First-principles data

We ran r²SCAN+rVV10 on Pt2InSn [P-6m2] (partner: GaN(10-10)) and found that its work of adhesion to GaN(10−10) by r2SCAN+rVV10 is 1.71 J/m² and its wetting ratio with GaN(10−10) by r2SCAN+rVV10 is 0.66.
When CrB-type ZrSi is calculated with r²SCAN+rVV10, the work of adhesion to GaN(10−10) by r2SCAN+rVV10 is 2.10 J/m², the energy of the interface with GaN(10−10) by r2SCAN+rVV10 is 1.81 J/m² and the wetting ratio with GaN(10−10) by r2SCAN+rVV10 is 0.58.
We ran r²SCAN+rVV10 on Ca4Pb3Sn [P4/mmm] (partner: GaN(10-10)) and found that its work of adhesion to GaN(10−10) by r2SCAN+rVV10 is 2.02 J/m².
When Ni3InSn [R-3m] (partner: GaN(10-10)) is calculated with r²SCAN+rVV10, the work of adhesion to GaN(10−10) by r2SCAN+rVV10 is 2.00 J/m².
We ran r²SCAN+rVV10 on Hf3N2 [Immm] (partner: GaN(10-10)) and found that its work of adhesion to GaN(10−10) by r2SCAN+rVV10 is 3.60 J/m², its wetting ratio with GaN(10−10) by r2SCAN+rVV10 is 0.74 and its energy of the interface with GaN(10−10) by r2SCAN+rVV10 is 0.90 J/m².
We ran r²SCAN+rVV10 on HfB [Cmcm] (partner: GaN(10-10)) and found that its work of adhesion to GaN(10−10) by r2SCAN+rVV10 is 2.66 J/m², its wetting ratio with GaN(10−10) by r2SCAN+rVV10 is 0.61 and its energy of the interface with GaN(10−10) by r2SCAN+rVV10 is 1.60 J/m².